Task: estimate the DFT-HSE06 result for the Na_Pt defect in sudovikovite (platinum diselenide) (1 of 18 replaced) (remark: doubtful: it includes the strain energy of another functional's geometry).
Answer: substitutional energy 2.04 eV

Task: estimate the DFT-HSE06 result for Mg substituting for Na in NaHF2 (Pnnm) (1 in 8) (remark: doubtful: it includes the strain energy of another functional's geometry).
Answer: substitutional energy 2.13 eV

Task: estimate the vdW-DF3-opt2 result for intermetallic PdAu2Sn4(010) (C2/m, No. 12) (t_film = 6.3 Å).
Answer: DOS within ~0.2 eV of EF 0.456 states/eV per atom

Task: estimate the DFT (LDA) result for the (001) surface of Cu6Zn5Ge (P2/m) (19.1 Å film).
Answer: workfunction 4.99 eV

Task: estimate the DFT-PBEsol result for nickel disulfide(100) (Pnnm, No. 58) (t_film = 9.0 Å).
Answer: workfunction 5.18 eV

Task: estimate the HSEsol result for the Ru_Al defect (site 2 of 2) in D022 titanium trialuminide (I4/mmm, No. 139) (1 of 27 replaced).
Answer: DOS within ~0.4 eV of EF 0.350 states/eV per atom

Task: estimate the PBEsol+DMFT result for the C_N defect in cobalt copper nitride Co3CuN (Pm-3m, No. 221) (1 of 8 replaced).
Answer: largest persistent d-electron local moment in the paramagnet 0.902 Bohr magnetons and largest instantaneous d-shell magnetic moment 1.609 Bohr magnetons

Task: estimate the rVV10 result for a sheet of GeSeTe (P21/m) (1 layer).
Answer: valence band maximum below the vacuum level 4.80 eV